Computed values

With r²SCAN shifted to the HSE06 gap, we obtain for orthorhombic Ba$_3$Ca$_4$Sn$_4$ (Immm) a n (E ∥ a, λ = 589 nm) of 3.86, a RI at 589 nm (along b) of 5.49 and a refractive index along the c axis at 589 nm of 4.44.
Calculations on orthorhombic C$_4$H$_4$CuO$_6$ (P2$_1$2$_1$2) with r²SCAN+rVV10 shifted to the HSE06 gap yield a n (E ∥ a, λ = 589 nm) of 1.64, a RI at 589 nm (along b) of 1.64 and a refractive index along the c axis at 589 nm of 1.82.
Calculations on triclinic C$_{11}$H$_{14}$ClN$_3$O$_3$S (P$\bar{1}$) with r²SCAN+rVV10 shifted to the HSE06 gap yield a refractive index at 589 nm in a direction 34° from the a axis of 1.60, a principal index of refraction at λ = 589 nm with vibration direction 46° from c of 1.94 and a n(589 nm) at 30° from the b axis of 2.47.
Calculations on trigonal NaBaLaCl$_6$ (P$\bar{3}$1c) with r²SCAN+rVV10 shifted to the HSE06 gap yield a refractive index for 589 nm light polarised normal to the c axis of 1.66 and a refractive index along the c axis at 589 nm of 1.65.